Simulation summary

r²SCAN+rVV10 gives the reaction B2H6(g) → BH3* + BH3(g) (dissociative adsorption) at two bonded surface atoms (bare Ge and bare Ge) on Si(110) surface with its remaining dangling bonds terminated by H (surface cell area 1.25 nm²) a B-Ge internuclear distance across the new bond in the optimized product structure of 2.11 Å.
r²SCAN+rVV10 predicts that the reaction BCl3(g) → BCl2* + Cl* (dissociative adsorption; the two halves go to neighbouring atoms of two dimers in one row) at whichever two nearby dimer atoms give the lowest path (bare Ge and bare Ge) on bare germanium (001) wafer surface, 2×1 reconstructed (surface cell area 2.56 nm²) has a B-Ge internuclear distance across the new bond in the optimized product structure of 2.05 Å and a Cl-Ge internuclear distance across the new bond in the optimized product structure of 2.21 Å.